{"compound": "ordered W0.25Mo0.75S2", "space_group": "Imm2", "method": "rev-vdW-DF2", "harmonic mean of the directional hole effective masses [mₑ]": 0.756}
{"compound": "Ba3Hf2O9Zr", "space_group": "P4/mmm", "system": "-1.5% uniaxial strain along [001]", "method": "DFT-LDA", "remark": "doubtful", "harmonic mean of the directional hole effective masses [mₑ]": 1.196}